Calculated properties

Formula; Symmetry; Case; Functional; Remark; Result
Σ25 (430)[001] symmetric tilt grain boundary in diamond-cubic Si; -; -; GGA-PBEsol; "not checked against measurements; may depend on the cell's size"; W_sep (work of separation) 2.55 J/m²
amorphous InGaZnO4 with a surface OH concentration of 6.9 × 10¹⁴ cm⁻²; -; etch step HBr(g) → Br (held as an anion, near the surface but with no covalent bond to it) + H (on 1 O) (HBr splitting its H-Br bond, starting over Ga and O), simulation cell with a 1.16 nm² cross-section parallel to the surface; r2SCAN+rVV10; "one patch of a glass that a learned potential made; the surface is metastable, as it has a lower form"; ΔE_ZPE for the reaction, from isolated reactants to product 0.15 eV
the gas-phase dissociation Pt(CO)2(SMe2) → Pt(CO)(SMe2) + CO; -; -; r2SCAN-D4//ωB97X-D3(BJ); not checked against measurements; BDE(0 K) 1.17 eV
bond scission of adsorbed SiCl₂CH₃ that gives SiClCH₃* and Cl* on tungsten (110); -; -; optB88-vdW//rev-vdW-DF2; not checked against measurements; reaction energy E_rxn, non-interacting separate adsorbates -0.34 eV
Ru(0001) slab with an ordered (2×2) overlayer of O adatoms in threefold hcp positions (¼ monolayer); -; "Br atom (in Br2Si; bonded to Si) of reacted SiBr4 (split into Br2Si (on O and Ru) and 2 × Br (on Ru)), surface concentration Γ = 0.99 nm⁻²"; RPBE ΔSCF on r2SCAN+rVV10 geometries; "not checked against measurements; other products may be lower"; Br 3d5/2 CLS vs. Si-bonded Br in gas-phase SiBr4 (WF of the adsorbate-free surface added) -2.58 eV
O interstitial in a stack of monoclinic ZrO2(010) between two TiN(001) electrodes with 5.5 more O per nm²; -; 2.5 Å from the terminating plane of the electrode at interface 1, density per area 9.2×10¹³ cm⁻²; GGA-PBEsol; "one site in one model; not checked against measurements"; defect formation energy for electrons exchanged with the electrode Fermi level, with respect to O2 molecules -1.66 eV
gaseous SiF(NMe2)3; -; name: tris(dimethylamino)fluorosilane; binary-encounter-Bethe (BEB) theory on Hartree-Fock orbitals with an ωB97M-V threshold; not checked against measurements; "total cross section for ionization by electron impact at 10 eV 0.825 Å²; total cross section for ionization by electron impact at 12 eV 1.83 Å²; total cross section for ionization by electron impact at 15 eV 3.56 Å²; total cross section for ionization by electron impact at 20 eV 8.65 Å²; total cross section for ionization by electron impact at 30 eV 17.1 Å²; total cross section for ionization by electron impact at 50 eV 24.6 Å²"
cyclo[CH2CH2CH2CH2CHCH]* → cyclo[CH2CH2CH2CHCHCH]* + H* on Ir(111); -; -; harmonic transition-state theory on r2SCAN+rVV10//rev-vdW-DF2; the same calculation in rev-vdW-DF2 missed its lab check on barriers; "log10(k_f/s⁻¹) at 200 °C 10.8; log10(k_f/s⁻¹) at 300 °C 11.3; log10(k_f/s⁻¹) at 400 °C 11.6; common logarithm of the rate constant of the back reaction in s⁻¹ per site, at 300 °C and unit coverages 4.1; log10 of the reaction probability per incident gas molecule at 300 °C 0.0"
hydrolytic cleavage of the germanium–oxygen bond of the GeO2 model compound Ge(OH)3-OGe(OH)3 facilitated by aqueous NH3; -; 3 additional explicit H₂O, etchant at 1 mol L⁻¹, associative reaction path; LC-ωPBE-D3(BJ)/SMD//B3LYP-D4; this method missed its lab check; "ΔG‡ at 25 °C (maximum rise in G from the reactants or any prior minimum) 36.0 kJ mol⁻¹; log10(k_Eyring/s⁻¹) per bond at 25 °C with 1 mol/L etchant 6.5"
pair of neutral Mg and Cd atoms in vacuum; -; zero of energy at infinitely separated atoms, lowest electronic state obtained; scalar-relativistic MP2; not checked against measurements; "interaction energy ΔE_int at 0.2 Å 10396.7 eV; interaction energy ΔE_int at 0.25 Å 6386.4 eV; interaction energy ΔE_int at 0.3 Å 4210.6 eV; interaction energy ΔE_int at 0.35 Å 2939.9 eV; interaction energy ΔE_int at 0.4 Å 2102.5 eV; interaction energy ΔE_int at 0.45 Å 1514.3 eV"
hydrolytic Si–O cleavage facilitated by aqueous H2PO4⁻ in a Si(OSiH3)2(OH)-OSiH3 cluster representing SiO2; -; 3 additional explicit H₂O, etchant at 1 mol L⁻¹, associative reaction path; PBE0-D3(BJ)/SMD//B3LYP-D4; "this method missed its lab check; the change with temperature is unreliable"; "log10(k_Eyring/s⁻¹) per bond at 80 °C with 1 mol/L etchant 1.9; log10(k_Eyring/s⁻¹) per bond at 160 °C with 1 mol/L etchant 2.0"
Cu; Fm-3m; Pd on Cu's site; r²SCAN; the same calculation in PBEsol missed its lab check; "relaxation volume 4.1 Å3; formation energy sensitivity to equibiaxial tensile strain in the (111) plane, ∂E_form/∂ε -53 meV/%; ∂E_form/∂ε for [100] uniaxial loading with free lateral relaxation, tensile strain positive -7 meV/%"